First-principles data

With DFT (PBEsol), we obtain for H at the Σ5 (001) twist grain boundary in fcc Cu (areal solute density 1/0.64 nm⁻²) (remark: only its sign in r2SCAN was checked against measurements) an effect of solute on work of separation, per solute atom, Rice-Wang (positive = cohesion-enhancing, negative = embrittling), without solute rearrangement to other surface sites of -0.32 eV.

With DFT (PBEsol), we obtain for Sc at the Σ11 (332)[1-10] symmetric tilt grain boundary in bcc Mo (one solute atom per 0.93 nm²) (remark: only its sign in r2SCAN was checked against measurements) an effect of solute on work of separation, per solute atom, Rice-Wang (positive = cohesion-enhancing, negative = embrittling), ground-state solute site on either fracture surface of -1.09 eV.

With RPBE, we obtain for W substituting for Ru at the coincidence interface of RuAl(110) with N-terminated TiN(111) (1.64 nm² of interface per solute atom, surface cell ratio 13:21, relative rotation 11.3°, residual TiN strain 1.7% / -1.2%) (remark: the same calculation in r2SCAN missed its lab check; an idealized interface, with no sites tried inside the TiN) a Δ(2γ_int) per solute atom in the Rice-Wang model, solute on the RuAl fracture surface (negative = embrittling) of 0.33 eV.

Calculations on Zr at the Σ9 (221)[1-10] symmetric tilt grain boundary in fcc Rh (one solute atom per 0.87 nm²) with DFT (PBEsol) (remark: only its sign in r2SCAN was checked against measurements) yield an effect of solute on work of separation, per solute atom, Rice-Wang (positive = cohesion-enhancing, negative = embrittling), without solute rearrangement to other surface sites of -0.05 eV.